Calculated properties

Q: What does PET-OMat-S (machine-learned potential) give for orthorhombic ZnPbPSb in Pmm2?
A: The formation energy per atom is 0.06 eV per atom.

Task: estimate the DFT-LDA result for NbSeTe in P3m1 (remark: doubtful: it includes the strain energy of another functional's geometry).
Answer: formation energy per atom -0.65 eV per atom

Task: estimate the DFT (PBEsol) result for trigonal MgZn$_2$Se$_3$ (magnesium zinc selenide) in P3m1.
Answer: formation energy per atom -0.84 eV per atom

Q: What does SevenNet-l3i5 (machine-learned potential) give for tetragonal ordered Hf$_{0.25}$Zr$_{0.75}$N in P4/mmm?
A: The formation energy per atom is -1.74 eV per atom.

Q: What does SevenNet-0 (machine-learned potential) give for ilmenite-type lithium tantalate?
A: The formation energy per atom is -2.71 eV per atom.
When LiTaO3 (hexagonal, R3c) is measured, the formation enthalpy is -1419.2 kJ/mol (298 K).

Task: estimate the rev-vdW-DF2 result for monoclinic ordered Rb$_{0.5}$K$_{0.5}$LaTe$_2$ in C2/m (remark: doubtful: it includes the strain energy of another functional's geometry).
Answer: formation energy per atom -1.50 eV per atom

Q: What does DFT (PBEsol) give for monoclinic ordered Sc$_{0.5}$Al$_{0.5}$N in C2/m (remark: doubtful: it includes the strain energy of another functional's geometry)?
A: The formation energy per atom is -1.66 eV per atom.

Task: estimate the PET-MAD-S 1.6 (machine-learned potential) result for alpha-silicon nitride in P31c.
Answer: formation energy per atom -1.30 eV per atom
Experiment gives it a formation enthalpy of -850.9 kJ/mol, or -1.26 eV/atom (α).

Q: What does revPBE give for tetragonal ordered Ge$_{0.1}$Si$_{0.9}$ in I$\bar{4}$ (remark: doubtful: it includes the strain energy of another functional's geometry)?
A: The formation energy per atom is 0.02 eV per atom.

Task: estimate the DFT (r2SCAN) result for HfSi2C2Sn in Imm2.
Answer: formation energy per atom -0.03 eV per atom

Q: What does DFT-LDA give for monoclinic ordered Mg$_{0.5}$Zn$_{0.5}$GeO$_2$ in Pm (remark: doubtful: it includes the strain energy of another functional's geometry)?
A: The formation energy per atom is -1.71 eV per atom.

Q: What does MACE-MPA-0 (machine-learned potential) give for monoclinic ordered InGa$_{0.5}$Al$_{0.5}$S$_3$ in Cm?
A: The formation energy per atom is -0.66 eV per atom.